When SbO(AsO4) (P212121) is calculated with r²SCAN+rVV10 with independent particles and HSE06's gap, where absorption reaches 1 per μm (remark: 0.58 eV above the gap), the absorption onset (α = 1 μm⁻¹) is 4.67 eV. When K4ZnP2 (R-3m) is calculated with an independent-particle absorption spectrum (r²SCAN+rVV10, shifted to HSE06's gap) (remark: by direct transitions alone, 0.79 eV above the indirect gap), the absorption onset (α = 1 μm⁻¹) is 2.47 eV. We ran r²SCAN with independent particles and HSE06's gap, where absorption reaches 1 per μm on ThSeS (Pnma) (gap: HSE06, wavelength: 589, thickness: 500) and found that its absorption onset (α = 1 μm⁻¹) is 2.30 eV. We ran r²SCAN with independent particles and HSE06's gap, where absorption reaches 1 per μm on RbBr2Cl (R3m) (remark: by direct transitions alone, 0.29 eV above the indirect gap) and found that its absorption onset (α = 1 μm⁻¹) is 3.54 eV. We ran r²SCAN with independent particles and HSE06's gap, where absorption reaches 1 per μm on HgTeO3 (Pnma) and found that its absorption onset (α = 1 μm⁻¹) is 3.90 eV. We ran r²SCAN+rVV10 with independent particles and r²SCAN+rVV10's gap, where absorption reaches 1 per μm on InAlAs2 (R3m) and found that its absorption onset (α = 1 μm⁻¹) is 1.25 eV. When β-Ag2HgI4 is calculated with an independent-particle absorption spectrum (r²SCAN+rVV10, shifted to HSE06's gap), the absorption onset (α = 1 μm⁻¹) is 2.24 eV, the independent-particle electronic dielectric constant is 5.18, the spread in the absorption edge across light polarizations is 0.06 eV and the calculated offset of the absorption edge above E_g is 0.03 eV. When In2Nb3Br9 (C2/m) is calculated with r²SCAN+rVV10 with independent particles and HSE06's gap, where absorption reaches 1 per μm (remark: by direct transitions alone, 0.07 eV above the indirect gap), the absorption onset (α = 1 μm⁻¹) is 1.38 eV. When schafarzikite-type ZnSb2O4 is calculated with r²SCAN with independent particles and HSE06's gap, where absorption reaches 1 per μm (remark: by direct transitions alone, 0.13 eV above the indirect gap), the absorption onset (α = 1 μm⁻¹) is 3.75 eV. We ran r²SCAN with independent particles and HSE06's gap, where absorption reaches 1 per μm on KSr2Ca2Ta3S12 (I-42d) (remark: by direct transitions alone, 0.05 eV above the indirect gap) and found that its absorption onset (α = 1 μm⁻¹) is 3.40 eV. We ran r²SCAN+rVV10 with independent particles and HSE06's gap, where absorption reaches 1 per μm on Si2ICl (P3m1) and found that its absorption onset (α = 1 μm⁻¹) is 1.77 eV. When Na3VOS3 (Cmc21) (gap: HSE06, wavelength: 589, thickness: 500) is calculated with r²SCAN+rVV10 with independent particles and HSE06's gap, where absorption reaches 1 per μm (remark: by direct transitions alone, 0.10 eV above the indirect gap), the absorption onset (α = 1 μm⁻¹) is 2.96 eV. When Sr2NbN3 (Cmc21) (gap: HSE06, wavelength: 589, thickness: 500) is calculated with PBE with independent particles and HSE06's gap, where absorption reaches 1 per μm (remark: by direct transitions alone, 0.30 eV above the indirect gap), the absorption onset (α = 1 μm⁻¹) is 3.65 eV. We ran r²SCAN+rVV10 with independent particles and G0W0's gap, where absorption reaches 1 per μm on LiBaP (P4/nmm) (gap: G0W0, wavelength: 589, thickness: 100) and found that its absorption onset (α = 1 μm⁻¹) is 0.99 eV. We ran r²SCAN+rVV10 with independent particles and HSE06's gap, where absorption reaches 1 per μm on RbTaB6O12 (R-3c) (gap: HSE06, wavelength: 173, thickness: 500) and found that its absorption onset (α = 1 μm⁻¹) is 6.58 eV. When Rb2Na2BaP2 (R-3m) is calculated with r²SCAN+rVV10 with independent particles and HSE06's gap, where absorption reaches 1 per μm (remark: by direct transitions alone, 0.16 eV above the indirect gap), the absorption onset (α = 1 μm⁻¹) is 1.57 eV. We ran r²SCAN with independent particles and HSE06's gap, where absorption reaches 1 per μm on CsMoAsO6 (P43) (remark: by direct transitions alone, 0.12 eV above the indirect gap) and found that its absorption onset (α = 1 μm⁻¹) is 3.44 eV. When InOI (Pmmn) is calculated with r²SCAN+rVV10 with independent particles and HSE06's gap, where absorption reaches 1 per μm (remark: by direct transitions alone, 0.39 eV above the indirect gap), the absorption onset (α = 1 μm⁻¹) is 2.47 eV. We ran r²SCAN+rVV10 with independent particles and HSE06's gap, where absorption reaches 1 per μm on MgAl2GeAs4 (I-4) (remark: by direct transitions alone, 0.22 eV above the indirect gap) and found that its absorption onset (α = 1 μm⁻¹) is 1.54 eV. We ran r²SCAN+rVV10 with independent particles and HSE06's gap, where absorption reaches 1 per μm on Rb2Se3 (Cmc21) (remark: by direct transitions alone, 0.13 eV above the indirect gap) and found that its absorption onset (α = 1 μm⁻¹) is 1.70 eV. When NaGe2N3 (Cmc21) is calculated with r²SCAN with independent particles and HSE06's gap, where absorption reaches 1 per μm (remark: by direct transitions alone, 0.19 eV above the indirect gap), the absorption onset (α = 1 μm⁻¹) is 4.20 eV. We ran r²SCAN+rVV10 with independent particles and r²SCAN+rVV10's gap, where absorption reaches 1 per μm on HfSnTe4 (Cmc21) (remark: by direct transitions alone, 0.49 eV above the indirect gap) and found that its absorption onset (α = 1 μm⁻¹) is 0.84 eV. When Hg3TiMoO2F8 (P-1) is calculated with r²SCAN with independent particles and HSE06's gap, where absorption reaches 1 per μm (remark: by direct transitions alone, 0.04 eV above the indirect gap), the absorption onset (α = 1 μm⁻¹) is 3.24 eV. When Mo2Se3S (P3m1) (gap: HSE06, wavelength: 589, thickness: 500) is calculated with r²SCAN+rVV10 with independent particles and HSE06's gap, where absorption reaches 1 per μm (remark: by direct transitions alone, 0.65 eV above the indirect gap), the absorption onset (α = 1 μm⁻¹) is 1.87 eV. When BaSrTi2O6 (Fm-3m) is calculated with r²SCAN with independent particles and HSE06's gap, where absorption reaches 1 per μm, the absorption onset (α = 1 μm⁻¹) is 3.50 eV. When B4P4N4Se3 (C2/m) is calculated with r²SCAN with independent particles and HSE06's gap, where absorption reaches 1 per μm (remark: by direct transitions alone, 0.28 eV above the indirect gap), the absorption onset (α = 1 μm⁻¹) is 3.07 eV. We ran r²SCAN+rVV10 with independent particles and G0W0's gap, where absorption reaches 1 per μm on Si2P4O3F2 (P21) (gap: G0W0, wavelength: 589, thickness: 500) and found that its absorption onset (α = 1 μm⁻¹) is 2.08 eV. We ran r²SCAN with independent particles and HSE06's gap, where absorption reaches 1 per μm on rutile TiO2 (P42/mnm) and found that its absorption onset (α = 1 μm⁻¹) is 3.89 eV. When Na3Cu3As2 (R-3m) is calculated with an independent-particle absorption spectrum (r²SCAN, shifted to HSE06's gap) (remark: by direct transitions alone, 0.28 eV above the indirect gap), the absorption onset (α = 1 μm⁻¹) is 1.21 eV. When Sr3Al2O6 (I4/mmm) is calculated with r²SCAN with independent particles and HSE06's gap, where absorption reaches 1 per μm (remark: by direct transitions alone, 0.98 eV above the indirect gap), the absorption onset (α = 1 μm⁻¹) is 4.62 eV. When Sn3SeS2 (P21/c) (gap: HSE06, wavelength: 1550, thickness: 500) is calculated with r²SCAN with independent particles and HSE06's gap, where absorption reaches 1 per μm (remark: by direct transitions alone, 0.34 eV above the indirect gap), the absorption onset (α = 1 μm⁻¹) is 1.67 eV. When K2Mg2TeO6 (C2/m) is calculated with r²SCAN with independent particles and HSE06's gap, where absorption reaches 1 per μm (remark: by direct transitions alone, 0.58 eV above the indirect gap), the absorption onset (α = 1 μm⁻¹) is 5.55 eV.